DFT results

[r2SCAN+rVV10] CdSn2As2 in R-3m, (0001) surface: electron work function = 4.48 eV